Calculated properties

compound, case, theory, remark, weakening of adsorption relative to the clean surface (positive if weaker) [eV]
Ru(CO)5 on CO-precovered Ru(0001) (7.5 CO/nm²), supercell area of 1.59 nm², r2SCAN+rVV10//rev-vdW-DF2, the same calculation in rev-vdW-DF2 missed its lab check on clean surfaces; a ligand is bound by another atom than usual; an adsorbed state may be short-lived; it may split as it lands, 0.93
Ir(C2H4)2(acac) adsorbate on Ir(111) in the presence of 6.2 pre-adsorbed CH3 per nm², "1.61 nm² cell, acac: acetylacetonate", optB88-vdW//rev-vdW-DF2, the same calculation in rev-vdW-DF2 missed its lab check on clean surfaces; it may split as it lands; it binds differently on the clean surface, 1.50
MoH2Cp2 adsorbed on Mo(321) precovered with 10.8 NH per nm², supercell area of 1.67 nm², rev-vdW-DF2, "this method missed its lab check on clean surfaces; a pose with a barely broken bond is lower; an adsorbed state may be short-lived; an adsorbate's ring lies on the surface, and has nearly left its metal; it may split as it lands; it binds differently on the clean surface", 4.05